Hf1 O6 Re1 Sr2 (Pmc2$_{1}$, orthorhombic) by r2SCAN meta-GGA -> ρ$_{calc}$ 8.09 g/cm^3, decomposition energy (negative if stable) 36 meV/atom, cohesive energy 6.43 eV/atom
Cr1 Cs1 F4 (P$\bar{6}$2m, hexagonal) by r2SCAN+U -> ρ$_{calc}$ 4.18 g/cm^3, decomposition energy (negative if stable) -23 meV/atom
B10 Hf2 Ho3 (P6/mmm, hexagonal) by DFT (PBE) -> ρ$_{calc}$ 9.61 g/cm^3, density of states at the Fermi level 0.25 per eV per atom
Ni1 O4 Rb3 (I$\bar{4}$2m, tetragonal) by r2SCAN meta-GGA -> ρ$_{calc}$ 3.87 g/cm^3, cohesive energy 3.36 eV/atom